DFT results

[LAK on r2SCAN geometries] low-density a-InGaZnO4 model with ρ = 5.53 g·cm⁻³, In atom (bonded to 5 O at 2.01 to 2.35 Å), sample 2, generated by quenching, no defect introduced (remark: such values missed their lab check, which had only other elements; a learned potential made the glass): ¹¹⁵In NMR quadrupolar coupling parameter C_Q = -371 MHz